Calculated properties

According to r2SCAN with semicore states, a Zn atom (bonded to 4 O at 1.87 to 2.32 Å) in amorphous InGaZnO_x (In/Ga/Zn molar ratio 1/3/6) (melt-quench model no. 8, without defects) (remark: such values missed their lab check; a learned potential made the glass) has a C_Q(⁶⁷Zn) of -35.8 MHz.